Computed values

With r2SCAN+rVV10, we obtain for Hg3Ga2Te5Br2 (C2) a heat of formation of -0.38 eV atom⁻¹. With r2SCAN, we obtain for Sr₂HgO₂Cl₂ (C2/m) a heat of formation of -2.30 eV atom⁻¹. Calculations on CoO(OH) (R3m) with r2SCAN yield a heat of formation of -1.25 eV atom⁻¹. Calculations on lanthanum vanadium manganese boride (LaVMnB₆) (Imm2) with r2SCAN yield a heat of formation of -0.60 eV atom⁻¹. With r2SCAN, we obtain for CaCl₂F₁₂ (P4/nbm) a heat of formation of -1.23 eV atom⁻¹. With r2SCAN, we obtain for Cs2YCuBr6 (Fm-3m) a heat of formation of -1.77 eV atom⁻¹. Calculations on La₂CeO₄Cl₂ (I4/mmm) with r2SCAN yield a heat of formation of -3.55 eV atom⁻¹. With r2SCAN, we obtain for Li2PdF (R-3m) a heat of formation of -1.74 eV atom⁻¹.